{"compound": "the gas-phase abstraction RhCl3 + SiH3 → RhCl2 + SiH3Cl", "method": "PW6B95-D3(BJ)//ωB97X-D3(BJ)", "remark": "the same calculation in ωB97M-V missed its lab check on transition metals' reaction enthalpies; a ground state's spin is unsure", "ΔH_rxn at 298 K [kJ/mol]": -257.1}
{"compound": "gas-phase reaction BBr3 + NH3 → BBr2(NH2) + HBr", "method": "ωB97M(2)//PBE0-D3(BJ)", "remark": "not checked against measurements", "enthalpy of reaction at 298 K [kJ/mol]": -65.6}
{"compound": "the gas-phase reaction Cu(dmap)2 + H2 → CuH(dmap) + Hdmap", "system": "dmap: 1-dimethylamino-2-propoxo", "method": "PBE0-D3(BJ)", "remark": "not checked against measurements", "enthalpy of reaction at 298 K [kJ/mol]": 115.6, "reaction entropy ΔS_r (298 K, 1 bar) [J/(mol K)]": 95}
{"compound": "gas-phase reaction Hf(CH3O)(MeCp)2(CH3) + HOSiH2OSiH2OH → Hf(OSiH2OSiH2OH)(CH3O)(MeCp)(CH3) + MeCpH", "system": "second reactant: a molecular model of a pair of neighbouring silanols; surface modeled: silica; MeCpH: 1-methylcyclopentadiene", "method": "PW6B95-D3(BJ)//ωB97X-D3(BJ)", "remark": "not checked against measurements; the new group bends back onto the metal, which a surface may not allow", "ΔH_rxn at 298 K [kJ/mol]": -34.3}
{"compound": "the gas-phase reaction cyclo[C(CHCH3)CHCHCHCH] → cyclo[C(CCH2)CHCHCHCH] + H2", "method": "PBE0-D3(BJ)", "remark": "not checked against measurements", "enthalpy of reaction at 298 K [kJ/mol]": 184.2, "reaction entropy ΔS at T = 298 K and p = 1 bar [J/(mol K)]": 116}
{"compound": "addition reaction VOCl3 + N2H4 → V(NH2NH)(OH)Cl3 in the gas phase", "method": "CCSD(T)//ωB97X-D3(BJ)", "remark": "not checked against measurements", "ΔH_rxn at 298 K [kJ/mol]": 38.1}
{"compound": "the gas-phase ligand exchange MoF6 + SiCl4 → MoClF5 + SiCl3F", "method": "ωB97M-V//ωB97X-D3(BJ)", "remark": "not checked against measurements", "ΔH_rxn at 298 K [kJ/mol]": -17.4, "Gibbs free energy of reaction at 100 °C and 1 bar [kJ/mol]": -26.8, "Gibbs free energy of reaction at 200 °C and 1 bar [kJ/mol]": -29.3, "Gibbs free energy of reaction at 300 °C and 1 bar [kJ/mol]": -31.8, "Gibbs free energy of reaction at 400 °C and 1 bar [kJ/mol]": -34.3}
{"compound": "the gas-phase addition MoO2Br2 + H2O → MoO(OH)2Br2", "method": "CCSD(T)//ωB97X-D3(BJ)", "remark": "not checked against measurements", "ΔH_rxn at 298 K [kJ/mol]": 20.2}
{"compound": "gas-phase reaction Sc(Me-amd)3 → Sc(CH3NC(CH3)NCH2)(Me-amd)2 + H", "system": "Me-amd: N,N'-dimethylacetamidinate", "method": "ωB97M(2)//PBE0-D3(BJ)", "remark": "not checked against measurements", "enthalpy of reaction at 298 K [kJ/mol]": 360.8}
{"compound": "the gas-phase reaction WO2I → WOI + O", "method": "optB88-vdW//PBE0-D3(BJ)", "remark": "not checked against measurements", "enthalpy of reaction at 298 K [kJ/mol]": 734.7}
{"compound": "gas-phase reaction TiCl3(OtBu) → TiCl3(OH) + Me2C=CH2", "method": "r2SCAN-D4//PBE0-D3(BJ)", "remark": "not checked against measurements", "enthalpy of reaction at 298 K [kJ/mol]": 96.4}
{"compound": "metathesis reaction TaF5 + Si2H6 → TaHF4 + SiH3SiH2F in the gas phase", "method": "ωB97M-V//ωB97X-D3(BJ)", "remark": "not checked against measurements", "ΔH_rxn at 298 K [kJ/mol]": 52.9, "Gibbs free energy of reaction at 100 °C and 1 bar [kJ/mol]": 42.9, "Gibbs free energy of reaction at 200 °C and 1 bar [kJ/mol]": 40.4, "Gibbs free energy of reaction at 300 °C and 1 bar [kJ/mol]": 37.8, "Gibbs free energy of reaction at 400 °C and 1 bar [kJ/mol]": 35.3}
{"compound": "metathesis reaction InF3 + BH3 → InHF2 + BH2F in the gas phase", "method": "CCSD(T)//ωB97X-D3(BJ)", "remark": "not checked against measurements", "ΔH_rxn at 298 K [kJ/mol]": -129.1}
{"compound": "gas-phase ligand exchange Cu(iPr-amd) + SiH3N(CH3)2 → Cu(N(CH3)2) + SiH3N(C(CH3)(NCH(CH3)2))(CH(CH3)2)", "system": "iPr-amd: N,N'-diisopropylacetamidinate", "method": "PBE0-D3(BJ)//ωB97X-D3(BJ)", "remark": "not checked against measurements", "ΔH_rxn at 298 K [kJ/mol]": 78.9}
{"compound": "gas-phase protolysis Ni(CH2CHCH2)Cp + HCOOH → Ni(HCOO)Cp + CH3CHCH2", "method": "r2SCAN-D4//ωB97X-D3(BJ)", "remark": "the same calculation in ωB97M-V missed its lab check on transition metals' reaction enthalpies", "ΔH_rxn at 298 K [kJ/mol]": -7.0}
{"compound": "the gas-phase reaction CF3CHO → CF3 + HCO", "method": "rev-vdW-DF2//PBE0-D3(BJ)", "remark": "not checked against measurements", "enthalpy of reaction at 298 K [kJ/mol]": 326.9}
{"compound": "the gas-phase ligand exchange SiH3N(CH3)2 + Zn(C2H5)2 → SiH3CH2CH3 + Zn(N(CH3)2)(C2H5)", "method": "r2SCAN-D4//ωB97X-D3(BJ)", "remark": "not checked against measurements", "ΔH_rxn at 298 K [kJ/mol]": 6.6}
{"compound": "gas-phase reaction Sn(nBu)Cl3 → SnHCl3 + C4H8", "system": "C4H8: 1-butene", "method": "PBE0-D3(BJ)", "remark": "not checked against measurements", "enthalpy of reaction at 298 K [kJ/mol]": 139.5, "reaction entropy ΔS_r (298 K, 1 bar) [J/(mol K)]": 163}
{"compound": "gas-phase reaction WOBr → WBr + O", "method": "ωB97M(2)//PBE0-D3(BJ)", "remark": "not checked against measurements", "enthalpy of reaction at 298 K [kJ/mol]": 747.3}
{"compound": "gas-phase reaction CH3NC(CH3)NCO → CH3NC(CH3)N + CO", "method": "ωB97M-V//PBE0-D3(BJ)", "remark": "not checked against measurements; unsure, as CCSD(T) disagrees; a species has a lower, rearranged form", "enthalpy of reaction at 298 K [kJ/mol]": 304.9}
{"compound": "gas-phase reaction of MoF6 with HN(CH3)2 to form Mo(N(CH3)2)F5 by proton transfer and HF elimination", "method": "PBE0-D3(BJ)//ωB97X-D3(BJ)", "remark": "the same calculation in ωB97M-V missed its lab check on transition metals' reaction enthalpies", "ΔH_rxn at 298 K [kJ/mol]": -18.0}
{"compound": "the gas-phase reaction MoCl4(thf)2 + SiH4 → MoHCl3(thf)2 + SiH3Cl", "system": "thf: tetrahydrofuran", "method": "r2SCAN-D4//PBE0-D3(BJ)", "remark": "not checked against measurements", "enthalpy of reaction at 298 K [kJ/mol]": 45.2}
{"compound": "gas-phase formation of Ta(SiH3)Cl4 and HCl from TaCl5 and SiH4 by silylation", "method": "PW6B95-D3(BJ)//ωB97X-D3(BJ)", "remark": "not checked against measurements", "ΔH_rxn at 298 K [kJ/mol]": 118.9}
{"compound": "metathesis reaction IrCl3 + Al(CH3)3 → Ir(CH3)Cl2 + Al(CH3)2Cl in the gas phase", "method": "CCSD(T)//ωB97X-D3(BJ)", "remark": "not checked against measurements; a large T1 diagnostic; strong spin-orbit coupling is left out", "ΔH_rxn at 298 K [kJ/mol]": -169.8}